DFT results

crystal & system & method & remark & ΔBE(O 1s) relative to the O mean in the defect-free film [eV] \\
\hline
amorphous gallium zinc oxide with an atomic Ga:Zn ratio of 2:1 & O atom (neighbours Ga at 1.80 Å (which has 4 O), Ga at 1.90 Å (6 O), Zn at 1.99 Å (4 O)), no defects, quench #2 & r²SCAN ΔSCF & not checked against measurements; a learned potential made the glass & -0.54 \\